First-principles data

Formula	Case	Functional	Remark	Result
HI/monoclinic HfO₂(1̄11) adsorption system, bare surface	coverage 0.76 per nm², intact	r²SCAN+rVV10	at best metastable, as a reacted form is lower in r2SCAN+rVV10	adsorbate charge state from Bader charge analysis (net charge, electron gain negative) 0.04 e; adsorption-induced vacuum level shift -0.27 eV
SiH₄/Cl-covered δ-Ni₂Si(100) (b < a < c, Ni-terminated, 5.7 Cl/nm²)	1.05 nm² cell	rev-vdW-DF2	-	sum of net atomic Bader charges over the adsorbate 0.14 e; adsorbate-induced work function change -0.32 eV; highest harmonic vibrational frequency of the adsorbate 2189 cm^-1